The reaction O-H* + InMe3 → O-InMe2* + CH4 (first ligand exchange) on α-quartz SiO2(0001) at a geminal silanol density of 9.7 nm⁻² (1.44 nm² cell) was studied in ωB97M-V//r²SCAN+rVV10 with a CCSD(T) cluster correction (remark: r2SCAN+rVV10 missed its lab check on barriers), where its transition-state energy relative to the adsorbed state equals 0.69 eV, its ΔE‡ measured from the infinitely separated reactants equals -0.04 eV, its energy barrier of the reverse surface reaction, from adsorbed products equals 2.14 eV and its overall activation energy, largest rise from any state to a later one, with desorption included equals 0.69 eV.